DFT results

amorphous multicomponent oxide with In, Ga and Zn cations in a mole ratio of 1:3:2, Ga atom (bonded to 4 O; 3.60 Å from the defect) at an O vacancy holding one H (charge -1; as H on metal; the missing O was bonded to 2 Ga and 1 Zn; nearest metals Ga at 1.6 Å, Zn at 1.7 Å, Ga at 1.9 Å, Ga at 2.9 Å and Zn at 3.4 Å)
functional: HSE06 on r²SCAN geometries
remark: such values missed their lab check; a learned potential made the glass; it may ionize in a larger cell; metals trap two of the electrons, and in HSE06 such forms are almost never as stable as charge +1
quadrupole coupling C_Q of ⁷¹Ga: 19.5 MHz

the aqueous cleavage of the Si-N bond of Si(NH2)3-NH2 (a cluster model of silicon nitride) by HF, 4 further explicit waters, etchant at 1 mol/L, associative path
functional: ωB97M-V/C-PCM//B3LYP-D4
remark: this method missed its lab check; the change with temperature is unreliable; ωB97M-V's Si-N barriers are far below those from measured etch rates
log10 of the Eyring rate per bond in s⁻¹ (80 °C, 1 mol/L of etchant): 7.9

amorphous InZnO_x (In/Zn = 1/2), Zn atom (bonded to 4 O; 2.78 Å from the defect) at an O vacancy (charge +2; the missing O was bonded to 2 In and 2 Zn; nearest metals In at 2.2 Å, Zn at 2.2 Å, In at 2.3 Å, Zn at 2.8 Å and Zn at 3.4 Å)
functional: HSE06 on r²SCAN geometries
remark: such values missed their lab check; a learned potential made the glass
quadrupole coupling C_Q of ⁶⁷Zn: 26.1 MHz

Sr-doped rock-salt CaO (1 Sr replacing Ca in 16 formula units), unstressed
functional: r²SCAN+rVV10
remark: not checked against measurements
energy relative to 0.937 rock-salt CaO + 0.063 rock-salt SrO: 17.9 meV per formula unit

a Si dangling bond (backed by three C) with added NH2 near the interface of Al2O3 on 4H-SiC(0001), 0.9 Å into the 4H-SiC from interface 1, the Si face, (0001), of 4H-SiC against Al2O3
functional: r2SCAN
remark: one site in one model; the site was built around H, so may be tight; a lower structure may be missing; the passivant also bonds to other atoms; its depth differs with its charge; not checked against measurements
passivation reaction energy (negative if exothermic) exchanging atoms with N2 molecules and H2 molecules (Fermi level at mid-gap of 4H-SiC): -2.29 eV
passivation reaction energy (negative if exothermic) from NH3, releasing 1/2 H2 (Fermi level at mid-gap of 4H-SiC): -1.30 eV

β-Si3N4(0001) with 6.0 NH2 and 6.0 NH per nm², C atom (in a molecule with no bond to the surface; bonded to 2 H and 2 C) of intact adsorbed (2,4-dimethylpentadienyl)(ethylcyclopentadienyl)ruthenium, coverage 0.67 per nm²
functional: PBEsol ΔSCF on r²SCAN+rVV10 geometries
remark: not checked against measurements
core-level C 1s binding-energy shift (relative to C bonded to 2 H and 2 C in gaseous Ru(EtCp)(dmpd)): -0.73 eV

one Ru atom on free-standing pristine monolayer 1T-PtS2
functional: RPBE on r²SCAN+rVV10 geometries
remark: the same calculation in r2SCAN+rVV10 missed its lab check; may not be converged; at its deepest site the atom has taken the place of one Pt, which it pushed off
binding energy (at its deepest site, against the free atom, positive if bound): 3.60 eV

In vacancy near the Al2O3/InP(001) interface with In termination, distance into InP from interface 1 of 1.2 Å, interface 1 being the upper (001) face of InP with cation termination, against Al2O3, neighbours 2 O + 2 P
functional: TASK
remark: one site in one model; one charge is only metastable; the defect moves or rebonds away from this site; includes a wider rearrangement of the stack; not converged with the cell's size; a charge may be bound only by the small cell; the same calculation in HSE06 missed its lab check
transition level above valence band of InP (+2/+1): -0.15 eV

stibnite Sb2S3 in Pnma, interstitial Na
functional: DD-RSH-CAM
distance from the Na atom to its nearest neighbour, S (charge +1): 2.72 Å

monoclinic hafnium(IV) oxide, nearest-neighbor C_O–Ti_Hf pair, charge -1, spin 1/2, on the O site with 4 Hf at a mean 2.20 Å, about C1 symmetry, nucleus: O with 3 Hf at 2.11 to 2.18 Å and 1 Ti at 2.31 Å, 2.55 Å from the atom with the most spin
functional: r²SCAN on HSE06 geometries
remark: this charge is never the stable one; in a test radical the isotropic part was over 25% off the all-electron value
isotropic ¹⁷O hyperfine coupling a: -30.3 MHz
axial ¹⁷O hyperfine coupling b (A∥ = a + 2b): -10.3 MHz

reaction Ir(C2H4)2(acac)* → Ir(C2H4)2* + acac* on Ir(111) precovered with 5.0 C2H5 per nm², 1.61 nm² cell, acac: acetylacetonate
functional: r²SCAN+rVV10//rev-vdW-DF2
remark: the same calculation in rev-vdW-DF2 missed its lab check on clean surfaces' barriers; the barrier may be too high, as the path starts above the reactants' lowest state; DFT didn't follow the whole path; it binds differently on the clean surface
energy of the transition state less that on the clean surface, both relative to the gas: 4.24 eV

amorphous multicomponent oxide with In, Ga and Zn cations in a mole ratio of 3:2:1, O atom (bonded to 3 In and 1 Ga; 2.50 Å from the defect) at an O vacancy holding one H (charge -1; as H on metal; the missing O was bonded to 2 In and 1 Ga; nearest metals Ga at 1.9 Å, In at 2.3 Å, In at 2.3 Å, In at 3.3 Å and In at 3.5 Å)
functional: LAK on r²SCAN geometries
remark: such values missed their lab check; a learned potential made the glass; it may ionize in a larger cell; metals trap two of the electrons, and in HSE06 such forms are almost never as stable as charge +1
quadrupole coupling C_Q of ¹⁷O: 3.07 MHz